Task: estimate the DFT (r2SCAN) result for MnSe (R3̄m).
Answer: maximum site-projected spin moment 4.372 μB

Q: What does AM05 give for NbMoN₂ (P3̄m1)?
A: The average DOS within approximately ±0.2 eV of the Fermi level is 0.380 states/eV per atom and the ⟨vF⟩ is 6.171 10⁵ m/s.

Task: estimate the BLYP result for Ta₄NbVC₂N₄ (P3m1).
Answer: average DOS within approximately ±0.4 eV of the Fermi level 0.421 states/eV per atom

Task: estimate the DFT (r2SCAN) result for Hf₂Ta₃NbC₆ (Pm) ((001) plane strained biaxially by -1%).
Answer: cell volume per atom 11.4 Å^3/atom

Q: What does DFT (PBEsol) give for a sheet of BiSbTe₃ (under an in-plane biaxial strain of +1%)?
A: The CBM depth below vacuum is 4.53 eV.

Task: estimate the DFT (PBEsol) result for Pt3Cu3SnSb (Pmm2).
Answer: E_form -0.11 eV atom⁻¹

Q: What does DFT (PBE) give for Sn2GeSi (R3m) (+3.6% biaxial strain in the (0001) plane, other dimensions held)?
A: The total energy per atom referenced to zero strain is 26.00 meV/atom and the ⟨σ∥⟩ (tension positive) is 3.656 GPa.

Task: estimate the vdW-DF result for ZnGeSi₂N₄ (I4̄) (remark: doubtful: the gap is so narrow that the bands may be crossed or inverted).
Answer: calculated band gap 0.10 eV